crystal & symmetry & system & theory & remark & result \\
\hline
tetragonal LaScAl$_{2}$ & P4/mmm, #123 & (1 1 0) surface plane, 7.5 Å slab & r2SCAN & - & surface formation energy 1.1 J m⁻² \\
triclinic Hf$_{6}$C$_{3}$N$_{2}$O & P$\bar{1}$, #2 & neutral N-on-C antisite (site 1 of 2), 36-atom supercell, elemental reference states & PET-OMat-S (machine-learned potential) & - & defect formation enthalpy ΔH$_{f}$ -1.3 eV \\
tetragonal PbSn$_{2}$SSe$_{2}$ & I4/mmm, #139 & neutral vacant Sn site, 30-atom supercell, elemental reference states & r2SCAN & doubtful: the cells may differ in a second way, such as a distortion that only some of them made, so their differences needn't come from the stated change & defect formation enthalpy ΔH$_{f}$ 0.5 eV \\
rhombohedral PdAuBi$_{6}$ & R$\bar{3}$, #148 & (11$\bar{2}$0) surface plane, 7.0 Å slab & HISS & doubtful: it includes the strain energy of another functional's geometry & surface formation energy 0.3 J m⁻² \\
tetragonal Ti$_{2}$VSi$_{2}$ & P4/mbm, #127 & - & LDA & doubtful: it includes the strain energy of another functional's geometry & formation energy from the elements -0.8 eV atom⁻¹ \\
IrPt2S6 & C2/m & neutral S vacancy (next to 3 Pt), 27-atom cell & HSE06+D3(BJ) & - & near-Fermi-level density of states (DOS, window half-width ≈ 0.4 eV) 0.256 states/eV per atom \\
tetragonal TiVSn & I4/mmm, #139 & - & r2SCAN & - & near-Fermi-level density of states (DOS, window half-width ≈ 0.2 eV) 0.633 states/eV per atom \\
ZrCuGe & Pnma & (001) surface, 14.6 Å film & LDA & - & near-Fermi-level density of states (DOS, window half-width ≈ 0.2 eV) 0.651 states/eV per atom \\
tetragonal rubidium calcium trichloride & P4/mbm, #127 & (1 0 0) surface plane, 11.1 Å slab & HSE06 & - & mean nearest-neighbour (NN) spacing 2.805 Å; film thickness measured between the outermost atomic centers 10.26 Å; minimum interatomic distance 2.593 Å \\
tetragonal Zn$_{2}$OSe & I$\bar{4}$2d, #122 & As incorporated on the Se sublattice, 1 out of 8 & MS1 & - & total magnetic moment per cell 1 μ_B; largest single-site spin moment (m$_{max}$) 0.247 μ_B \\
tetragonal BaYF$_{5}$ & P4/mmm, #123 & Ti incorporated on the Y sublattice, 1 out of 4 & PBEsol+SOC & - & total magnetic moment per cell 1 μ_B; largest single-site spin moment (m$_{max}$) 0.912 μ_B; maximum absolute m$_{orb}$ over all atomic sites 0.012 μ_B \\
orthorhombic Ag$_{5}$Sn & Cmmm, #65 & (0 1 0) surface plane, 12.1 Å slab & vdW-DF2 & - & calculated bandgap energy 0.0 eV \\